Calculated properties

Rb2KCoH6 in Fm-3m, Cs on the Rb site (CsRb), sublattice concentration 1/8
functional: DFT-HSE06
computed widest gap near the Fermi level: 4.364 eV
computed gap between filled and empty levels: 4.364 eV

(10-10)-oriented Ti2Si surface in P6_3/mmc, 15.2 Å thin film
functional: DFT (LDA)
remark: doubtful: it includes the strain energy of another functional's geometry
surface energy: 2.69 J/m²